DFT results

## rhombohedral ordered Ga0.5Al0.5BN2 (R3m)
PBEsol results
min. optical phonon freq. at Γ (imag. as negative): 119.7 cm-1
ε_∞ (isotropic average): 5.122
zero-frequency electronic refractive index (directional average): 2.263
optical birefringence (extraordinary minus ordinary): 0.000

## monoclinic ordered ZnSnAs1.5Sb0.5 (C2), -0.8% equibiaxial strain in (001)
SG4 results
remark: without LO-TO splitting
ω_max(Γ): 241 cm-1

## α-KHF2 (I4/mcm)
r2SCAN+D3(BJ) results
static dielectric constant: 5.9

## orthorhombic IrSi2 (Pnnm)
LDA results
remark: doubtful: it includes the strain energy of another functional's geometry
E_form: -0.43 eV atom⁻¹